Simulation summary

1. rhombohedral AlGa4N3P2 (space group R3m): r2SCAN near-Fermi-level density of states (DOS, window half-width ≈ 0.2 eV) 0.037 states/eV per atom
2. orthorhombic AgAu2Pt3 (space group Amm2), neutral B_{i}, 36-atom simulation cell: revPBE near-Fermi-level density of states (DOS, window half-width ≈ 0.4 eV) 0.456 states/eV per atom
3. InAlO3 (space group Cc): SevenNet-0 (machine-learned potential) (remark: without LO-TO splitting) highest phonon wavenumber at q = 0 (without LO–TO splitting) 769 1/cm
4. (110)-oriented tetragonal Ru2CrZr surface (space group P4/mmm), film 6.7 angstroms in thickness: PBE near-Fermi-level density of states (DOS, window half-width ≈ 0.2 eV) 1.437 states/eV per atom, DOS spin polarization near EF 38.85 %, maximum local spin moment 2.607 μB
5. (001)-oriented monoclinic Al3Ni2Rh surface (space group C2/m), film 12.4 angstroms in thickness: PBEsol near-Fermi-level density of states (DOS, window half-width ≈ 0.2 eV) 0.523 states/eV per atom
6. CrSBr (space group Pmmn): LDA calculated energy gap 0.00 eV; vs experiment: band gap = 1.5 eV (approximate)
7. Pt3SeS5 (space group R3), sheet, 1 layer: r2SCAN+rVV10 (remark: doubtful) E_vac − E_CBM 4.71 eV
8. rhombohedral bismuth(III) telluride (Bi2Te3) (space group R-3m), two-dimensional (2D) nanosheet, 3 monolayers: PBE+D3(BJ) ionisation energy 4.92 eV; vs experiment: Bi2Te3 (R-3m): ionisation energy = 5.3 eV (photoemission threshold)